First-principles data

SCAN run on HfZr2S6 (space group P-3m1), (10-10) surface, 8.1 Å film (remark: doubtful: it includes the strain energy of another functional's geometry) finished: surface formation energy = 0.13 J/m²
RPBE run on trigonal AlGaB₂P₄ (space group P3m1, trigonal), neutral antisite B on the P sublattice (BP) (site 2 of 4), supercell size: 32 atoms, reference: pure elements (remark: doubtful: it includes the strain energy of another functional's geometry) finished: defect formation energy = 1.11 eV